Simulation summary

a-InGaZnO4 at a low density of 4.75 g/cm³, Zn atom (bonded to 4 O; 3.09 Å from the defect) at interstitial H (charge -1; as H on metal; nearest metals In at 1.8 Å, Ga at 3.0 Å, Ga at 3.0 Å, In at 3.0 Å and Zn at 3.1 Å) | r2SCAN meta-GGA (remark: not checked against measurements; a learned potential made the glass; usually not the lowest form at this charge; without the cell's charged background, about 0.2 eV higher per unit of positive charge; with the core hole its sign may differ) | Zn 1s binding energy shift without final-state effects, relative to the Zn average in the defect-free film: -0.12 eV | initial-state ΔBE(Zn 1s) vs. the same atom without the defect: -0.29 eV